Simulation summary

We ran rev-vdW-DF2 on an ordered monolayer of the thiol C12H26S (R-SH → RS* + ½ H2, R = dodecyl) on pristine tetragonal W₂N (001), isostructural with β-Mo₂N (surface density 3.64 molecules per nm², 2 in each cell) (remark: this kind of calculation missed its lab check; such changes were mostly too negative) and found that its work function change upon coating is -0.89 eV.

We ran optB88-vdW//rev-vdW-DF2 on the reaction AlI3* → AlI2* + I* on Al/Sc-terminated Al3Sc(111) precovered with 2.5 (MeCp) per nm² (simulation cell of 2.03 nm² in the surface plane) (remark: the same calculation in rev-vdW-DF2 missed its lab check on clean surfaces' barriers; the surface itself rearranges; it may split as it lands; may include a further rebuilding of the surface) and found that its forward barrier Ea,fwd, referenced to the adsorbed reactant is 0.05 eV.

We ran r2SCAN+rVV10 on the band of the antisymmetric deformation of CH3 bonded to C (mixed with the scissor of CH2 bonded to C and N; 4 modes per cell) at the reacting site before the step O-SiH2(NEt2)* + H2O → O-SiH2(OH)* + HNEt2 (earlier: SiH2(NEt2)2 binds at O-H and loses NEt2 as HNEt2) on a-InGaZnO₄ terminated by OH at an areal density of 6.9 nm⁻² (lateral cell size 1.2 nm²) (remark: one small patch, and a learned potential made the glass) and found that its relative contribution of the named vibration to the band is 77 %.

When the adsorbed product of the step Si-H* + SiCl4 → Si-SiCl3* + HCl on Si₀.₅Ge₀.₅(100)-(2×1):H with one H per dimer atom (θ = 0.82 nm⁻²) is calculated with r2SCAN on r2SCAN+rVV10 geometries (remark: one random arrangement of the alloy; the product may have lower forms), the ΔE_vac relative to the adsorbate-free surface is 0.34 eV.